Simulation summary

According to transition-state theory on HSE06-D3(BJ)//r²SCAN+rVV10, the etch step (*O)Si(OH)3 + H2O(g) → *OH + Si(OH)4(g) (H2O breaking the last Si-O back bond; once the site has reacted with 2 H2O) on α-cristobalite SiO2(101) with 4.9 single silanols per nm² (1.63 nm² cell) (remark: r2SCAN+rVV10 missed its lab check on barriers; a higher saddle may lie on the way) has a log10 of the rate of crossing the barrier in s⁻¹ (from the gas at 1 Torr, per free site, 250 °C) of -8.1, a log10 of the rate of crossing the barrier in s⁻¹ (from the gas at 1 Torr, per free site, 600 °C) of -4.0, a log10 of the rate constant of crossing the barrier in s⁻¹ (from the adsorbed state, 25 °C) of -16.1, a log10 of the rate constant of crossing the barrier in s⁻¹ (from the adsorbed state, 250 °C) of -3.6 and a log10 of the rate constant of crossing the barrier in s⁻¹ (from the adsorbed state, 600 °C) of 3.0.